{"compound": "TiPd4Al3", "space_group": "R-3m", "system": "(11-20) surface, 4.3 Å film", "method": "r2SCAN meta-GGA", "density of states N(E) averaged over approximately EF ± 0.2 eV [states/eV per atom]": 0.690}
{"compound": "ZrPt₄Pd", "space_group": "Cmcm", "system": "(010) surface, t_film = 17.8 Å", "method": "TASK", "density of states N(E) averaged over approximately EF ± 0.2 eV [states/eV per atom]": 0.615}
{"compound": "Nd2Ni2Al", "space_group": "Immm", "system": "(100) surface, 4.1 Å film", "method": "DFT (PBEsol)", "remark": "doubtful", "density of states N(E) averaged over approximately EF ± 0.2 eV [states/eV per atom]": 3.556, "spin polarization ratio near the Fermi energy [%]": 79.54}
{"compound": "Mn₂CoZn", "space_group": "P4mm", "method": "r2SCAN meta-GGA", "density of states N(E) averaged over approximately EF ± 0.2 eV [states/eV per atom]": 0.699, "average Fermi velocity [10⁵ m/s]": 2.396, "spin polarization ratio near the Fermi energy [%]": 26.22, "maximum local spin moment [μ_B]": 2.997}
{"compound": "Ca₃Pd₄Sn₂", "space_group": "C2/m", "method": "HISS", "remark": "doubtful", "density of states N(E) averaged over approximately EF ± 0.2 eV [states/eV per atom]": 0.334}
{"compound": "Ta₂AlC", "space_group": "R3m", "system": "(11-20) surface, t_film = 6.1 Å", "method": "r2SCAN meta-GGA", "density of states N(E) averaged over approximately EF ± 0.2 eV [states/eV per atom]": 0.499}
{"compound": "Fe₂Co₂Pd", "space_group": "I4/mmm", "method": "optB88-vdW", "density of states N(E) averaged over approximately EF ± 0.2 eV [states/eV per atom]": 0.805, "spin polarization ratio near the Fermi energy [%]": -45.01, "maximum local spin moment [μ_B]": 2.560}
{"compound": "Mg₃Y₃IrPt₂", "space_group": "P-62m", "system": "(10-10) surface, t_film = 6.3 Å", "method": "r2SCAN meta-GGA", "remark": "doubtful", "density of states N(E) averaged over approximately EF ± 0.2 eV [states/eV per atom]": 0.639}
{"compound": "CaLa₄Ag₅", "space_group": "P4/mmm", "system": "(110) surface, t_film = 7.8 Å", "method": "HISS", "density of states N(E) averaged over approximately EF ± 0.2 eV [states/eV per atom]": 0.713}
{"compound": "Hf₅PtZn₄", "space_group": "P4/mmm", "system": "(101) surface, t_film = 9.7 Å", "method": "r2SCAN meta-GGA", "density of states N(E) averaged over approximately EF ± 0.2 eV [states/eV per atom]": 0.753}
{"compound": "TiTe5", "space_group": "Cmcm", "system": "sheet, 1 layer", "method": "r²SCAN+D3(BJ)", "density of states N(E) averaged over approximately EF ± 0.2 eV [states/eV per atom]": 0.108}
{"compound": "AuIn₃", "space_group": "Pmmn", "system": "(001) surface, t_film = 18.1 Å", "method": "r2SCAN meta-GGA", "remark": "doubtful", "density of states N(E) averaged over approximately EF ± 0.2 eV [states/eV per atom]": 0.358}
{"compound": "Co5Pt2", "space_group": "C2/m", "system": "(100) surface, 8.0 Å film", "method": "r2SCAN meta-GGA", "density of states N(E) averaged over approximately EF ± 0.2 eV [states/eV per atom]": 0.703, "maximum local spin moment [μ_B]": 2.179}
{"compound": "La₆C₂N", "space_group": "C2/m", "system": "(010) surface, t_film = 5.5 Å", "method": "MVS", "density of states N(E) averaged over approximately EF ± 0.2 eV [states/eV per atom]": 1.100}
{"compound": "ZrAg4", "space_group": "Immm", "system": "(001) surface, 7.3 Å film", "method": "HSE06 hybrid DFT", "density of states N(E) averaged over approximately EF ± 0.2 eV [states/eV per atom]": 0.394}
{"compound": "Sc₅PdGa₄", "space_group": "P4/mmm", "system": "(110) surface, t_film = 4.7 Å", "method": "HSE06 hybrid DFT", "density of states N(E) averaged over approximately EF ± 0.2 eV [states/eV per atom]": 0.863}
{"compound": "SrAu2Ge2", "space_group": "P4/nmm", "system": "(110) surface, 4.4 Å film", "method": "HSE12s", "remark": "doubtful", "density of states N(E) averaged over approximately EF ± 0.2 eV [states/eV per atom]": 0.403}
{"compound": "MgZr2", "system": "(10-11) film, about 14 Å thick, with Cd for the outermost Mg", "method": "r2SCAN meta-GGA", "density of states N(E) averaged over approximately EF ± 0.2 eV [states/eV per atom]": 0.752}
{"compound": "UReB4", "space_group": "Cmmm", "system": "(010) surface, 4.6 Å film", "method": "DFT (PBEsol)", "density of states N(E) averaged over approximately EF ± 0.2 eV [states/eV per atom]": 0.770}
{"compound": "NbW3S8", "space_group": "Pm", "system": "sheet, 2 layers", "method": "r2SCAN meta-GGA", "density of states N(E) averaged over approximately EF ± 0.2 eV [states/eV per atom]": 0.273}
{"compound": "ZrWSi", "system": "thin film exposing the (001) face, about 8 Å thick, orientation given in the ordered crystal's axes, with hafnium in place of the outermost zirconium", "method": "MS1", "density of states N(E) averaged over approximately EF ± 0.2 eV [states/eV per atom]": 0.605}
{"compound": "BaMg2AuAg", "space_group": "I4mm", "system": "(100) surface, 6.7 Å film", "method": "r2SCAN meta-GGA", "density of states N(E) averaged over approximately EF ± 0.2 eV [states/eV per atom]": 0.463}
{"compound": "YAu₂Al₂", "space_group": "I4/mmm", "system": "(100) surface, t_film = 8.2 Å", "method": "DFT (PBEsol)", "remark": "doubtful", "density of states N(E) averaged over approximately EF ± 0.2 eV [states/eV per atom]": 0.571}
{"compound": "WIr", "space_group": "P4/mmm", "system": "(110) surface, t_film = 11.7 Å", "method": "WC", "density of states N(E) averaged over approximately EF ± 0.2 eV [states/eV per atom]": 0.725}